At the r2SCAN+rVV10 level, the etch step *Zn + *OH + HI(g) → *Zn-I + H2O(g) (HI turning OH into H2O) on hydroxylated (0001) surface of wurtzite ZnO, with bridging OH at 5.6 nm⁻² (lateral cell size: 1.08 nm²) (remark: the polar slab has an unscreened field) shows a shift in the out-of-plane dipole per cell relative to the pre-step surface (positive toward vacuum, after reaction and loss of any volatile product) of -0.61 e Å.
At the r2SCAN+rVV10 level, the etch step (*Si)2(*SiH)Si• + Cl2(g) → (*Si)2(*SiH)SiCl + Cl(g) (the dangling bond taking Cl from Cl2) on H/Si(100)-(2×1) with H-Si-Si-H dimers (lateral cell size: 1.18 nm²) shows a transition-state shift in the cell's outward dipole moment, referenced to the surface before the step of -0.22 e Å and a net charge on the reacting Si atom at the transition state from Hirshfeld population analysis of 0.03 e.
According to r2SCAN+rVV10, the etch step (*Ge)2(*GeH)Ge(NH2) + HCl(g) → (*Ge)2GeCl(NH2) + *GeH2 (HCl breaking the Ge-Ge dimer bond) on H/Ge(100)-(2×1) with H-Ge-Ge-H dimers (lateral cell size: 1.28 nm²) has a transition-state shift in the cell's outward dipole moment, referenced to the surface before the step of -0.49 e Å, a net charge on the reacting Cl atom at the transition state from Hirshfeld population analysis of -0.27 e, a net charge on the reacting H atom at the transition state from Hirshfeld population analysis of -0.04 e and a Δμ_z per cell (surface with adsorbed products − initial surface, z pointing out of the surface) of -0.18 e Å.
According to r2SCAN+rVV10, the reaction O-SiMe2(NMe2)* + H2O → O-SiMe2(OH)* + HNMe2 (co-reactant's ligand exchange; following O-H* + SiMe2(NMe2)2 → O-SiMe2(NMe2)* + HNMe2; the grafted Si is bonded to one O of the surface) on OH-terminated amorphous InGaZnO4 (6.9 OH nm⁻²) (computational cell spanning 1.16 nm^2) (remark: one patch of a glass that a learned potential made) has a difference in surface-normal dipole per cell, reacted surface without any gaseous product minus the step's starting surface (positive towards the vacuum) of -0.34 e Å.